r²SCAN+rVV10 with HSE06 band edges gives an YScO₃(001) (Pnma)/SnO₂(100) (P4₂/mnm) stack a valence offset (film less substrate) of -0.170 eV and a conduction offset (film less substrate) of 3.28 eV. r²SCAN+rVV10 with HSE06 band edges predicts that a Si₂N₂O(110) (Cmc2₁)/GaF₃(01-12) (R-3c) stack has a valence offset (film less substrate) of 3.29 eV and a conduction offset (film less substrate) of 2.18 eV. r²SCAN+rVV10 with HSE06 band edges gives Im-3 IrP3(110) on I-42d CuInSe2(110) a valence offset (film less substrate) of 1.21 eV and a conduction offset (film less substrate) of 1.17 eV. r²SCAN+rVV10 with HSE06 band edges gives an OsAs₂(010) (Pnnm)/Cu₂O(111) (Pn-3m) stack a valence offset (film less substrate) of 0.170 eV and a conduction offset (film less substrate) of -0.528 eV. r²SCAN+rVV10 with HSE06 band edges predicts that a PbO(100) (Pbcm)/Rb₂S(111) (Fm-3m) stack has a valence offset (film less substrate) of -1.35 eV and a conduction offset (film less substrate) of -1.41 eV. r²SCAN+rVV10 with HSE06 band edges gives a PdSe(100) (P4₂/mbc)/AlP(111)A (F-43m) stack a valence offset (film less substrate) of 0.650 eV and a conduction offset (film less substrate) of -0.707 eV. r²SCAN+rVV10 with HSE06 band edges predicts that a TiO₂(112) (I4₁/amd)/PbTiO₃(100) (Pm-3m) stack has a valence offset (film less substrate) of -1.01 eV and a conduction offset (film less substrate) of -0.120 eV. r²SCAN+rVV10 with HSE06 band edges predicts that a NaF(100) (Fm-3m)/4H SiC(10-10) stack has a valence offset (film less substrate) of -4.11 eV and a conduction offset (film less substrate) of 1.58 eV. r²SCAN+rVV10 with HSE06 band edges predicts that I4/mcm RbN3(101) on I41/amd YPO4(110) has a valence offset (film less substrate) of 2.04 eV and a conduction offset (film less substrate) of -0.270 eV. r²SCAN+rVV10 with HSE06 band edges predicts that a Na₃Sb(0001) (P6₃/mmc)/MoSe₂(0001) (P6₃/mmc) stack has a valence offset (film less substrate) of 1.14 eV and a conduction offset (film less substrate) of 0.629 eV. r²SCAN+rVV10 with HSE06 band edges gives a BaTe(100) (Fm-3m)/Al₂O₃(01-12) (R-3c) stack a valence offset (film less substrate) of 3.19 eV and a conduction offset (film less substrate) of -2.96 eV. r²SCAN+rVV10 with HSE06 band edges gives an AgBr(100) (Fm-3m)/NdOBr(001) (P4/nmm) stack (remark: 4f levels left out) a valence offset (film less substrate) of 2.04 eV and a conduction offset (film less substrate) of -1.51 eV. r²SCAN+rVV10 with HSE06 band edges predicts that a CaF₂(110) (Fm-3m)/MnF₂(100) (P4₂/mnm) stack, coincidence cell 2 has a valence offset (film less substrate) of -3.29 eV and a conduction offset (film less substrate) of 1.38 eV. r²SCAN+rVV10 with HSE06 band edges gives a HfPdSn(110) (F-43m)/SrNb₂O₆(010) (P2₁/c) stack a valence offset (film less substrate) of 3.91 eV and a conduction offset (film less substrate) of -0.0200 eV. r²SCAN+rVV10 with HSE06 band edges predicts that a SrIn₂P₂(0001) (P6₃/mmc)/Zn₃P₂(101) (P4₂/nmc) stack has a valence offset (film less substrate) of 0.350 eV and a conduction offset (film less substrate) of 0.181 eV. r²SCAN+rVV10 with HSE06 band edges predicts that a ZnCl₂(010) (Pna2₁)/MgF₂(110) (P4₂/mnm) stack has a valence offset (film less substrate) of 2.71 eV and a conduction offset (film less substrate) of -1.35 eV. r²SCAN+rVV10 with HSE06 band edges predicts that a LaOS(110) (Cmce)/SrO(100) (Fm-3m) stack has a valence offset (film less substrate) of 1.48 eV and a conduction offset (film less substrate) of -0.784 eV. r²SCAN+rVV10 with HSE06 band edges gives a PrScO₃(001) (Pnma)/SrCN₂(01-12) (R-3m) stack, coincidence cell 2 (remark: 4f levels left out) a valence offset (film less substrate) of -0.834 eV and a conduction offset (film less substrate) of 0.824 eV. r²SCAN+rVV10 with HSE06 band edges gives a KF(100) (Fm-3m)/CuGaS₂(101) (I-42d) stack a valence offset (film less substrate) of -3.10 eV and a conduction offset (film less substrate) of 3.12 eV. r²SCAN+rVV10 with HSE06 band edges gives Pmc21 InGaN2(010) [wurtzite (10-10)] on R-3 CaPdF6(01-12) a valence offset (film less substrate) of 2.60 eV and a conduction offset (film less substrate) of -0.239 eV. r²SCAN+rVV10 with HSE06 band edges gives a SiC₂N₄(110) (Pn-3m)/BAs(110) (F-43m) stack a valence offset (film less substrate) of -2.10 eV and a conduction offset (film less substrate) of 1.71 eV. r²SCAN+rVV10 with HSE06 band edges gives a Bi₂O₂S(021) (Pnnm)/MoO₃(100) (Pnma) stack a valence offset (film less substrate) of 2.57 eV and a conduction offset (film less substrate) of 0.704 eV. r²SCAN+rVV10 with HSE06 band edges predicts that P63mc InN(10-10) on Pbca PdS2(001), fit 2 has a valence offset (film less substrate) of -0.912 eV and a conduction offset (film less substrate) of -1.13 eV. r²SCAN+rVV10 with HSE06 band edges gives R-3m RbNdO2(10-14) on F-43m InAs(110) (remark: 4f levels left out) a valence offset (film less substrate) of -1.16 eV and a conduction offset (film less substrate) of 3.34 eV. r²SCAN+rVV10 with HSE06 band edges gives a ZnO(11-20) (P6₃mc)/GaN(11-20) (P6₃mc) stack, coincidence cell 2 a valence offset (film less substrate) of -0.722 eV and a conduction offset (film less substrate) of -1.40 eV. In experiments on the interface of GaN with ZnO, the valence band offset is 0.8 eV (GaN's edge is the higher) and the conduction band offset is 0.7 eV (GaN's edge is the higher, film, sputtered ZnO, XPS). r²SCAN+rVV10 with HSE06 band edges predicts that a CaSO₄(001) (Cmcm)/AlN(10-10) (P6₃mc) stack has a valence offset (film less substrate) of -2.33 eV and a conduction offset (film less substrate) of 0.247 eV. r²SCAN+rVV10 with HSE06 band edges gives a Zn₃Mo₂O₉(001) (P2₁/m)/CuInSe₂(101) (I-42d) stack a valence offset (film less substrate) of -2.09 eV and a conduction offset (film less substrate) of 1.58 eV. r²SCAN+rVV10 with HSE06 band edges gives P63/mmc InGaO3(11-20) on Pm-3m BaSnO3(110), fit 2 a valence offset (film less substrate) of -0.136 eV and a conduction offset (film less substrate) of 0.577 eV. r²SCAN+rVV10 with HSE06 band edges gives a CaF₂(111) (Fm-3m)/MgAl₂Se₄(0001) (R-3m) stack, coincidence cell 2 a valence offset (film less substrate) of -4.12 eV and a conduction offset (film less substrate) of 3.41 eV. r²SCAN+rVV10 with HSE06 band edges predicts that R-3m TlBiS2(0001) on Pnma BiF3(101) has a valence offset (film less substrate) of 4.38 eV. r²SCAN+rVV10 with HSE06 band edges gives an InAs(110) (F-43m)/Ta₃N₅(001) (Cmcm) stack a valence offset (film less substrate) of 0.862 eV and a conduction offset (film less substrate) of -1.08 eV. r²SCAN+rVV10 with HSE06 band edges gives a BeO(10-10) (P6₃mc)/KDyS₂(10-14) (R-3m) stack (remark: 4f levels left out) a valence offset (film less substrate) of -2.27 eV and a conduction offset (film less substrate) of 4.16 eV.